HSE06 run on KNd2CuS4 (space group Cmcm) (remark: 4f levels left out) finished: computed VBM–CBM gap = 1.80 eV
r2SCAN+rVV10 run on InSb2Te4 (space group R-3m) finished: cell volume per atom = 31.7 Å^3/atom
HSEsol run on GdAgHg7Cd3Te4Se8 (space group P1) finished: maximum atomic magnetic moment μ_max = 7.01 Bohr magnetons, magnetization = 0.11 T
r2SCAN run on Pr3AsO6 (space group Cmc21) finished: enthalpy of formation = -3.04 eV per atom
r2SCAN run on BaSrPt2O6 (space group P21/m) finished: shear modulus G = 39 GPa, modulus of elasticity in tension = 101 GPa
PBEsol run on KNiV3O9 (space group P-6c2) finished: enthalpy of formation = -2.13 eV per atom
r2SCAN+rVV10 run on AgIrTe4 (space group P2/m), (100) surface finished: work function Φ = 5.23 eV
r2SCAN run on Ba8Sr7Ca8EuMo8O48 (space group P1) finished: shear modulus G = 58 GPa, modulus of elasticity in tension = 150 GPa
r2SCAN+rVV10 run on Ac6AgS4 (space group I4/mmm), (110) surface finished: surface energy = 0.76 J m⁻²
r2SCAN run on HfWN2 (space group P63/mmc), (10-11) surface finished: surface energy = 1.59 J m⁻²
r2SCAN+U+rVV10 run on CuSe2O6 (space group Cc), (0 1 0) surface finished: surface energy = 0.20 J m⁻²
r2SCAN+rVV10 run on CaMgSe2 (space group R-3m) finished: shear modulus G = 39 GPa, modulus of elasticity in tension = 96 GPa